First-principles data

Task: estimate the rev-vdW-DF2 result for the reaction AlH(CH3)Cl* → Al(CH3)Cl* + H* on Al/Co-terminated CoAl(110) (remark: this method puts whole depositions too far uphill).
Answer: reaction energy E$_{rxn}$, non-interacting separate adsorbates -0.15 eV

Q: What does transition-state theory on optB88-vdW//r²SCAN+rVV10 give for benzenethiol adsorbed on amorphous Al2O3 with 7.2 OH per nm² (1.11 nm² cell) (remark: not checked against measurements; one patch of a glass that a learned potential made; the slab has a lower form)?
A: The Arrhenius parameter E$_a$ of molecular desorption at 250 °C is 1.06 eV, the log10 of the molecular desorption rate constant in s⁻¹ at 150 °C is 4.9, the log10 of the molecular desorption rate constant in s⁻¹ at 250 °C is 7.3, the log10 of the molecular desorption rate constant in s⁻¹ at 350 °C is 8.9 and the log10 of the molecular desorption rate constant in s⁻¹ at 450 °C is 10.1.

Task: estimate the r2SCAN meta-GGA result for Sb on the Si site at the (101) twin boundary in C54 TiSi$_2$ (one solute atom per 0.80 nm², with a the shortest axis and c the longest) (remark: not checked against measurements).
Answer: impurity segregation energy at the most favourable site with respect to a substitutional lattice site in bulk TiSi$_2$ (negative = exothermic) 0.30 eV

Q: What does harmonic transition-state theory on r²SCAN+rVV10//rev-vdW-DF2 give for the loss of one H atom from adsorbed HCN to the Ru(10-15) surface, leaving CN* and H* (remark: the same calculation in rev-vdW-DF2 missed its lab check on barriers)?
A: The 200 °C forward rate constant, log10(k/s⁻¹) is 11.3, the 300 °C forward rate constant, log10(k/s⁻¹) is 11.7, the 400 °C forward rate constant, log10(k/s⁻¹) is 12.0, the log10 of the reverse rate constant in s⁻¹ at 300 °C, per site at unit coverages is 6.2 and the log₁₀ of the surface reaction probability per collision from the gas phase at 300 °C is 0.0.

Q: What does ωB97M-V/SMD//B3LYP-D4 with no outer waters give for [FeF$_3$(OH)]2− in water (distorted tetrahedral, quintet)?
A: The energy of the highest occupied molecular orbital is -7.244 eV, the lowest unoccupied molecular orbital (LUMO) energy (state may be diffuse) is 0.972 eV, the solvation energy from a continuum solvent model is -907.7 kJ mol⁻¹ and the electric dipole moment with respect to the center of mass is 2.24 D.

Q: What does HSE06 hybrid DFT give for a stack of orthorhombic Hf0.5Zr0.5O2(100) on amorphous SiO2 (interface 1) (remark: one small model of the interface; this method missed its lab check)?
A: The valence band offset (VBM of orthorhombic Hf0.5Zr0.5O2 less that of amorphous SiO2) is 0.56 eV and the conduction band offset (CBM of amorphous SiO2 less that of orthorhombic Hf0.5Zr0.5O2) is 1.34 eV.

Q: What does r²SCAN-D4//PBE0-D3(BJ) give for the gas-phase reaction Cu(acac)2 → Cu(CH3C(O)CHCO)(acac) + CH3 (acac: acetylacetonate) (remark: not checked against measurements)?
A: The enthalpy of reaction at 298 K is 292.0 kJ mol⁻¹.

Q: What does ωB97M-V//ωB97X-D3(BJ) give for the polar dissociation of an isolated MgH(NH$_2$) molecule to MgH⁺ and NH$_2$⁻ by electron impact (remark: not checked against measurements)?
A: The thermochemical reaction threshold ΔE(0 K) is 9.86 eV.